Calculated properties

1. gaseous Si(CF3)F2, name: difluoro(trifluoromethyl)silicon: binary-encounter-Bethe (BEB) theory on Hartree-Fock orbitals with an ωB97M-V threshold (remark: this method missed its lab check) peak total electron-impact ionization cross section 8.18 Å²
2. gaseous TeMe(NiPr2), name: (diisopropylamido)(methyl)tellurium: binary-encounter-Bethe (BEB) theory on Hartree-Fock orbitals with an ωB97M-V threshold (remark: this method missed its lab check) peak total electron-impact ionization cross section 26.1 Å²